DFT results

cubic Mn$_{2}$CoGe (manganese cobalt germanide) in F-43m, #216, $\mathrm{Au_{Co}}$ center, 1 in 8; DFT-PBEsol; density of electronic states g(E) within roughly 0.4 eV on either side of the Fermi level 0.804 states/eV per atom; spin polarisation near the Fermi level 63.42 %; total spin moment per cell 26 μ_B; largest local magnetic moment (spin contribution) 2.707 μ_B
Ti2Bi in I4/mmm, (100) surface, 4.1 Å film; DFT (LDA); density of electronic states g(E) within roughly 0.2 eV on either side of the Fermi level 2.005 states/eV per atom
monoclinic CuInW$_{2}$O$_{8}$ (copper indium tungsten oxide) in P2, #3, $\mathrm{V_{O}}^{×}$ center (site 2 of 4), 24-atom cell; HSE12; computed maximum gap around the Fermi energy 1.984 eV; computed energy of the lowest unoccupied state relative to the highest occupied state 1.984 eV
Mo2 Re1 S5 Te1 in Cm, no. 8, substitutional Sb impurity at the Te site, 1 in every 4 substituted; HSE06+D3(BJ) (remark: doubtful: it includes the strain energy of another functional's geometry); substitution energy -0.40 eV